Mn3Rh (Pmma) was studied in r2SCAN, where its enthalpy of formation equals -0.29 eV atom⁻¹. In₂IrMg (Cmcm) was studied in r2SCAN, where its ρ equals 9.13 g/cc, its cohesive energy (E_coh) equals 3.73 eV atom⁻¹ and its DOS(E_F) equals 0.30 per eV per atom. Within r2SCAN, Ba2TiSnN4 (P4/nmm) is found to have an enthalpy of formation of -0.93 eV atom⁻¹. half-Heusler BiMgLi was studied in r2SCAN, where its ρ equals 5.13 g/cc and its cohesive energy (E_coh) equals 2.40 eV atom⁻¹. SnAl₂Ni₄Mg (P4/mmm) was studied in r2SCAN, where its ρ equals 6.87 g/cc, its formation energy ΔE_cp relative to the most competing phases equals 31 meV atom⁻¹, its cohesive energy (E_coh) equals 4.29 eV atom⁻¹ and its DOS(E_F) equals 0.43 per eV per atom. Li2CoO3 (C2/c) was studied in r²SCAN+U, where its calculated band gap equals 1.61 eV. Within r²SCAN+rVV10, AsCl5 (P-43m) is found to have a calculated direct gap E_g^dir of 2.04 eV. Ag₅H₂F₁₂ (C2/m) was studied in PBEsol, where its static dielectric constant κ equals 18.4. As measured, As2S3 (orpiment, P21/c) has a formation enthalpy of -83 kJ/mol (single crystal, 298 K). Within r²SCAN+rVV10, As₂S₃ (C2) is found to have an enthalpy of formation of -0.16 eV atom⁻¹. Mn2F5 (C2/m) was studied in r²SCAN+U, where its volume per atom equals 13.3 A^3/atom. LiK₂BN₂ (I4/mmm) was studied in r2SCAN, where its calculated direct gap E_g^dir equals 1.91 eV. Experimentally, Te (phase not stated) has a band gap of 0.32 eV (linear extrapolation to 0 K, conductivity and Hall effect). Te (Cmmm) was studied in PBE, where its calculated band gap equals 0.00 eV.